DFT results

- rhombohedral Al₄C₃ in #166: full matrix elements in PBEsol, on HSE06's bands hole mobility calculated with full matrix elements 21 cm²/(V s)
- tetragonal Ga2 Sb4 Si1 Zn1 in #121, carriers: both: full matrix elements in PBEsol, on HSE06's bands hole mobility calculated with full matrix elements 1300 cm²/(V s)
- r-BN, carriers: holes: full matrix elements in PBEsol, on HSE06's bands (remark: not converged) hole mobility calculated with full matrix elements 140 cm²/(V s)
- orthorhombic C2 Ge1 Si1 in #26, carriers: holes: full matrix elements in PBEsol, on HSE06's bands hole mobility calculated with full matrix elements 300 cm²/(V s)
- rhombohedral Ge3 Ir2 S3 in #148, carriers: holes: full matrix elements in PBEsol, on HSE06's bands hole mobility calculated with full matrix elements 1500 cm²/(V s)
- chalcopyrite CdSiP₂, carriers: holes: full matrix elements in PBEsol, on HSE06's bands hole mobility calculated with full matrix elements 310 cm²/(V s)
- cubic Ge1 Pt1 S1 in #198, carriers: both: full matrix elements in PBEsol, on HSE06's bands hole mobility calculated with full matrix elements 430 cm²/(V s)
- cubic AlSb, carriers: holes: full matrix elements in PBEsol, on HSE06's bands hole mobility calculated with full matrix elements 540 cm²/(V s)